Calculated properties

Task: estimate the r²SCAN+rVV10 with HSE06 band edges result for a Cu substitutional on Mg in ordered Mg0.5Zn0.5Se [#115] (chemically ordered alloy) (remark: this method missed its lab check on levels).
Answer: zero-phonon line for electron capture in charge state 0 1.73 eV, reorganization energy for electron capture by the q = 0 defect 0.24 eV, mean phonon energy ħω for electron capture at q = 0 27 meV, lower bound to the Huang-Rhys S factor for electron capture at a centre in charge state 0 8.6, classical ΔE_b for nonradiative electron capture at charge 0 2.35 eV and FWHM at 300 K of the luminescence from electron capture by a centre of charge 0 0.27 eV

Q: What does r²SCAN with HSE06 band edges give for an interstitial Fe atom in ordered Mg0.25Zn0.75Se [#215] (chemically ordered alloy) (remark: a lower state may be missing)?
A: The zero-phonon line for electron capture in charge state +2 is 1.57 eV, the reorganization energy for electron capture by the q = +2 defect is 0.42 eV and the FWHM at 300 K of the luminescence from electron capture by a centre of charge +2 is 0.35 eV.

Q: What does HSE06 give for a N substitutional on O in zircon-type HfSiO4 (remark: not checked against measurements)?
A: The zero-phonon line for electron capture in charge state 0 is 4.65 eV, the reorganization energy for electron capture by the q = 0 defect is 1.37 eV, the mean phonon energy ħω for electron capture at q = 0 is 70 meV, the lower bound to the Huang-Rhys S factor for electron capture at a centre in charge state 0 is 19.5, the classical ΔE_b for nonradiative electron capture at charge 0 is 1.96 eV and the emission peak energy for radiative electron capture in charge state 0 is 3.28 eV.

Q: What does r²SCAN+rVV10 with HSE06 band edges give for a Sr substitutional on Mo in rhombohedral MoS2?
A: The no-phonon line energy for hole trapping by the defect in charge state -2 is 0.74 eV, the relaxation energy for hole capture in charge state -2 is 0.05 eV and the emission FWHM at 300 K for hole capture in charge state -2 is 0.12 eV.

Task: estimate the r²SCAN+rVV10 with HSE06 band edges result for a H substitutional on Sb in ordered AlSb0.75As0.25 [#215] (chemically ordered alloy).
Answer: zero-phonon line for electron capture in charge state +2 0.96 eV, reorganization energy for electron capture by the q = +2 defect 0.47 eV, mean phonon energy ħω for electron capture at q = +2 19 meV, lower bound to the Huang-Rhys S factor for electron capture at a centre in charge state +2 25.4, classical ΔE_b for nonradiative electron capture at charge +2 0.12 eV and FWHM at 300 K of the luminescence from electron capture by a centre of charge +2 0.38 eV

Q: What does r²SCAN+rVV10 with HSE06 band edges give for a Ti substitutional on Ga in ordered Ga0.5Al0.5Sb [#115] (chemically ordered alloy) (remark: this method missed its lab check on levels)?
A: The zero-phonon line for electron capture in charge state +1 is 0.80 eV, the reorganization energy for electron capture by the q = +1 defect is 0.06 eV and the FWHM at 300 K of the luminescence from electron capture by a centre of charge +1 is 0.13 eV.

Q: What does DD-RSH-CAM give for an Ir substitutional on Al in ordered Ga0.25Al0.75P [#215] (chemically ordered alloy)?
A: The zero-phonon line for electron capture in charge state +1 is 1.48 eV, the reorganization energy for electron capture by the q = +1 defect is 0.20 eV, the mean phonon energy ħω for electron capture at q = +1 is 35 meV, the lower bound to the Huang-Rhys S factor for electron capture at a centre in charge state +1 is 5.6, the classical ΔE_b for nonradiative electron capture at charge +1 is 2.12 eV and the emission peak energy for radiative electron capture in charge state +1 is 1.29 eV.

Q: What does r²SCAN+rVV10 with HSE06 band edges give for a Bi substitutional on S in stibnite Sb2S3 (substitutional on Wyckoff letter c (multiplicity 4), antimony coordination number 3, mean neighbour distance 2.75 Å) (remark: a lower state may be missing; this method missed its lab check on levels)?
A: The no-phonon line energy for hole trapping by the defect in charge state -1 is 1.00 eV, the relaxation energy for hole capture in charge state -1 is 0.38 eV, the mean phonon energy ħω for hole capture at q = -1 is 19 meV, the lower bound on the Huang–Rhys factor S for hole capture in charge state -1 is 19.6, the classical NMP hole-capture barrier (initial charge state -1) is 0.26 eV and the emission FWHM at 300 K for hole capture in charge state -1 is 0.34 eV.

Task: estimate the r²SCAN+rVV10 with HSE06 band edges result for interstitial Ru in 2H-MoTe2 [P63/mmc] (remark: a lower state may be missing; a charge may not be stable).
Answer: zero-phonon line for electron capture in charge state +1 0.63 eV, reorganization energy for electron capture by the q = +1 defect 0.09 eV, mean phonon energy ħω for electron capture at q = +1 20 meV, lower bound to the Huang-Rhys S factor for electron capture at a centre in charge state +1 4.6, classical ΔE_b for nonradiative electron capture at charge +1 0.78 eV and FWHM at 300 K of the luminescence from electron capture by a centre of charge +1 0.17 eV

Q: What does r²SCAN+rVV10 with HSE06 band edges give for a Mo substitutional on Ge in ordered GeSe0.25S0.75 [#2] (ordered alloy, Wyckoff position 2i, coordinated by 3 S at an average distance of 2.44 Å)?
A: The zero-phonon line for electron capture in charge state +1 is 0.90 eV, the reorganization energy for electron capture by the q = +1 defect is 0.26 eV, the mean phonon energy ħω for electron capture at q = +1 is 24 meV, the lower bound to the Huang-Rhys S factor for electron capture at a centre in charge state +1 is 10.6, the classical ΔE_b for nonradiative electron capture at charge +1 is 0.41 eV and the FWHM at 300 K of the luminescence from electron capture by a centre of charge +1 is 0.28 eV.

Q: What does DD-RSH-CAM give for an Ag substitutional on Te in paratellurite (TeO2)?
A: The zero-phonon line for electron capture in charge state -2 is 2.82 eV, the reorganization energy for electron capture by the q = -2 defect is 1.26 eV, the mean phonon energy ħω for electron capture at q = -2 is 58 meV, the classical ΔE_b for nonradiative electron capture at charge -2 is 0.49 eV, the emission peak energy for radiative electron capture in charge state -2 is 1.57 eV and the FWHM at 300 K of the luminescence from electron capture by a centre of charge -2 is 0.71 eV.

Task: estimate the HSE06 result for a Cu substitutional on Mg in ordered Mg0.75Cd0.25Te [#215] (chemically ordered alloy) (remark: this method missed its lab check on levels).
Answer: zero-phonon line for electron capture in charge state 0 2.03 eV, reorganization energy for electron capture by the q = 0 defect 0.23 eV, mean phonon energy ħω for electron capture at q = 0 22 meV, lower bound to the Huang-Rhys S factor for electron capture at a centre in charge state 0 10.4, classical ΔE_b for nonradiative electron capture at charge 0 3.58 eV and emission peak energy for radiative electron capture in charge state 0 1.80 eV

Q: What does HSE06 give for an Er substitutional on B in zinc-blende BP [#216] (remark: not converged with the cell's size)?
A: The zero-phonon line for electron capture in charge state +1 is 1.67 eV, the reorganization energy for electron capture by the q = +1 defect is 0.14 eV, the mean phonon energy ħω for electron capture at q = +1 is 52 meV, the lower bound to the Huang-Rhys S factor for electron capture at a centre in charge state +1 is 2.7, the classical ΔE_b for nonradiative electron capture at charge +1 is 4.11 eV and the emission peak energy for radiative electron capture in charge state +1 is 1.53 eV.

Q: What does HSE06 give for a W substitutional on Zr in zircon-type ZrSiO4?
A: The zero-phonon line for electron capture in charge state +2 is 3.92 eV, the reorganization energy for electron capture by the q = +2 defect is 0.91 eV, the mean phonon energy ħω for electron capture at q = +2 is 103 meV, the lower bound to the Huang-Rhys S factor for electron capture at a centre in charge state +2 is 8.8, the classical ΔE_b for nonradiative electron capture at charge +2 is 2.48 eV and the emission peak energy for radiative electron capture in charge state +2 is 3.01 eV.

Q: What does r²SCAN with HSE06 band edges give for an interstitial Ni atom in fluorite CeO2 (remark: a lower state may be missing)?
A: The no-phonon line energy for hole trapping by the defect in charge state +1 is 2.14 eV, the relaxation energy for hole capture in charge state +1 is 1.06 eV, the mean phonon energy ħω for hole capture at q = +1 is 34 meV, the lower bound on the Huang–Rhys factor S for hole capture in charge state +1 is 31.5, the classical NMP hole-capture barrier (initial charge state +1) is 0.28 eV and the emission FWHM at 300 K for hole capture in charge state +1 is 0.59 eV.

Q: What does DD-RSH-CAM give for an Ir substitutional on Al in ordered In0.25Al0.75As [#215] (chemically ordered alloy)?
A: The no-phonon line energy for hole trapping by the defect in charge state -1 is 1.45 eV, the relaxation energy for hole capture in charge state -1 is 0.17 eV, the mean phonon energy ħω for hole capture at q = -1 is 28 meV, the lower bound on the Huang–Rhys factor S for hole capture in charge state -1 is 6.2, the classical NMP hole-capture barrier (initial charge state -1) is 2.35 eV and the free-to-bound emission peak (radiative hole capture, initial q = -1) is 1.28 eV.